[r²SCAN] H in an interstitial position at the (101) twin GB of C54 TiSi2, most stable interstitial site, one solute atom per 0.80 nm², with a the shortest axis and c the longest (remark: not checked against measurements): energy of the segregated solute minus that of the solute at an interstitial site in bulk TiSi2 = 0.10 eV
[RPBE] interstitial N at the metastable form of the coincidence interface of C54 TiSi2(001) with N-terminated wurtzite AlN(000-1), one solute atom per 0.79 nm², matched at 4:9 surface cells, rotated by 0.1°, AlN strained by 2.5% and 1.9%, with a the shortest axis and c the longest (remark: not checked against measurements; an idealized interface, with no sites tried inside the AlN; the clean interface may be only metastable): lowest segregation energy relative to an interstitial site in bulk TiSi2 (negative = favored) = -2.42 eV
[r²SCAN] interstitial H at the coincidence interface of C54 TiSi2(001) with bcc Ta(110), one solute atom per 1.18 nm², matched at 6:15 surface cells, rotated by 10.7°, Ta strained by 1.6% and 0.2%, with a the shortest axis and c the longest (remark: not checked against measurements; an idealized interface, with no sites tried inside the Ta): lowest segregation energy relative to an interstitial site in bulk TiSi2 (negative = favored) = -0.99 eV
[r²SCAN] H interstitial at the coincidence-lattice interface between C54 TiSi2(001) and Ti-terminated TiN(111), most stable interstitial site, one solute atom per 1.38 nm², matched at 7:19 surface cells, rotated by 4.2°, TiN strained by -3.1% and -3.6%, with a the shortest axis and c the longest (remark: not checked against measurements; an idealized interface, with no sites tried inside the TiN; may not be fully relaxed; the host has moments that may be an artifact; the interface was relaxed in a higher electronic state): energy of the segregated solute minus that of the solute at an interstitial site in bulk TiSi2 = -1.10 eV